First-principles data

Calculations on an O atom (bonded to 1 Ga and 2 Zn; to 1 In, 1 Ga and 2 Zn without the defect; 2.77 Å from the defect) at interstitial H (charge +1; as a hydroxyl; nearest metals Ga at 2.5 Å, Ga at 2.5 Å, In at 2.8 Å, In at 2.8 Å and Ga at 3.2 Å) in amorphous InGaZnO4 with HSE06 on r2SCAN geometries (remark: such values missed their lab check; a learned potential made the glass; includes a lasting rearrangement of the glass) yield a NQCC C_Q for ¹⁷O of -3.87 MHz. Calculations on an O atom (neighbours Ga at 1.94 Å (which has 4 O), Ga at 1.97 Å (4 O), Zn at 2.05 Å (4 O), In at 2.28 Å (6 O); 3.81 Å from the defect) at an O vacancy with one H 3.6 Å away (charge -1; as H on metal; the missing O was bonded to 2 In and 2 Zn; the metals nearest to the vacant site are In at 1.8 Å, In at 2.1 Å, Zn at 2.3 Å, Zn at 2.4 Å and In at 3.5 Å) in amorphous mixed oxide of indium, gallium and zinc in the atomic proportions 1:1:4 with r2SCAN meta-GGA (remark: such values missed their lab check; a learned potential made the glass; it may ionize in a larger cell; metals trap two of the electrons, and in HSE06 such forms are almost never as stable as charge +1) yield a NQCC C_Q for ¹⁷O of -2.85 MHz and an asymmetry η_Q of the quadrupole coupling tensor of 0.41. Calculations on an O atom (bonded to 2 In and 2 Zn; 3.48 Å from the defect) at an O vacancy (charge +2; the missing O was bonded to 1 In and 3 Zn; nearest metals Zn at 2.5 Å, In at 2.8 Å, Zn at 2.9 Å, Zn at 3.0 Å and Zn at 3.1 Å) in amorphous In-Zn oxide (In:Zn = 1:2) with LAK on r2SCAN geometries (remark: such values missed their lab check; a learned potential made the glass) yield a NQCC C_Q for ¹⁷O of -2.68 MHz. With r2SCAN with semicore states, we obtain for an O atom (bonded to 2 In and 1 Zn at 1.92 to 2.07 Å) in amorphous mixed oxide of indium, gallium and zinc in the atomic proportions 2:1:2 (melt-quench model no. 7, without defects) (remark: such values missed their lab check; a learned potential made the glass) a NQCC C_Q for ¹⁷O of 5.56 MHz.